CSSc4Se2 (space group Cmmm) | HSE06 hybrid DFT | longitudinal speed of sound in a polycrystal: 6.579 km/s | transverse speed of sound in a polycrystal: 3.912 km/s | elastic Debye temperature: 493.6 K
S9SeSn4Ti (space group Cm) | r2SCAN+rVV10 | mean electron effective mass: 0.84 electron masses
MoTa3W3 (space group R3m) | r2SCAN meta-GGA | formation energy: -0.1 eV per atom
N4ScZr4 (space group I4/m), (0 0 1) facet, t_film = 6.8 Å | GGA-PBEsol | work function: 2.5 eV
Cd4Se5Zn (space group I-4) | GGA-PBEsol | mean electron effective mass: 0.06 electron masses
B2Fe3 (space group P4/mbm) | PET-OMat-S (machine-learned potential) | bulk modulus: 220 GPa
Br5ClCs2Ir (space group I4mm), (1 0 0) facet, t_film = 3.7 Å | HSE06 hybrid DFT | largest spin moment on one atom: 0.677 μB
BaGaPdSr (space group R3m) | GGA-PBEsol | elastic constant C44: 1.61 GPa
BiPt2Y2 (space group P4/mbm) | GGA-PBEsol | bulk modulus: 103 GPa
Pb5STe4 (space group C2/m), (0 1 0) facet, t_film = 4.5 Å | BEEF-vdW (remark: doubtful: it includes the strain energy of another functional's geometry) | surface energy: 0.2 J/m²
arsenic triselenide (As2Se3) (space group P-3m1) | HSE06+D3 | calculated band gap: 0.9 eV [measured: As2Se3 (amorphous): optical gap 1.7 eV (optical absorption edge)]
Br3CsIn (space group Fm-3m) | HSE06 hybrid DFT | calculated band gap: 1.6 eV